Simulation summary

crystal & symmetry & functional & result \\
\hline
CaFrAsO4 & P21/m & DFT-r2SCAN & calculated electronic band gap 4.45 eV \\
Au2Pd3Mn & Cmmm & DFT-r2SCAN & unscreened plasma frequency 5.46 eV; square root of the mean-square Fermi velocity 7.34 ×10⁵ m/s; interconnect figure of merit ρλ 13.6 ×10⁻¹⁶ Ω m²; lowest plasma frequency ω_p 5.20 eV; max. plasma freq. 5.73 eV; product of resistivity and electron mean free path along the most favourable axis 12.2 ×10⁻¹⁶ Ω m² \\
Cu3Er2CsS5 & Cmcm & DFT-r2SCAN & effective mass of electrons 0.70 m_e \\
GaPtPdNi & Pmmm & DFT-r2SCAN & slope of ln(magnetic moment) vs. ln(volume) 0.92; bulk modulus 200 GPa \\
C20H18F8I2N4O2 & P-1 & DFT-HSE06 & calculated electronic band gap 4.73 eV \\
BiIn2Te3 & Immm & r²SCAN+rVV10 & optical reflectivity R at 450 nm 65 %; optical reflectivity R at 550 nm 60 %; optical reflectivity R at 633 nm 60 %; optical reflectivity R at 650 nm 60 % \\
CdYLiBr6 & P-31c & DFT-HSE06 & calculated electronic band gap 4.49 eV \\
Ce2PaO4Se & P4/mmm & r²SCAN+U & electric field gradient V_zz at O 0.45 ×10²¹ V/m²; η of the EFG at O 0.17; O quadrupolar coupling constant C_Q (absolute value) 0.280 MHz; highest pure quadrupole resonance frequency of oxygen 0.084 MHz; electric field gradient V_zz at Se -1.70 ×10²¹ V/m²; η of the EFG at Se 0.43 \\
Pt2RhLa2Ca2 & C2/m & DFT-r2SCAN & calculated electronic band gap E_g with SOC included 0.00 eV \\
Mn2SbAs & P-6m2 & DFT-r2SCAN & J_s 1.11 T; electron spin polarisation at ε_F 5 % \\
Au2NbZrGe4 & P4mm & DFT-r2SCAN & per-atom electron population of the occupied Zr(4d) states 3.2; occupied Zr 4d band center relative to the Fermi level -2.42 eV; per-atom electron population of the occupied Nb(4d) states 4.4; occupied Nb 4d band center relative to the Fermi level -2.56 eV; per-atom electron population of the occupied Au(5d) states 9.6; occupied Au 5d band center relative to the Fermi level -5.08 eV \\
EuSn3 & Pm-3m & DFT-r2SCAN & net spin moment 0.00 Bohr magnetons per atom \\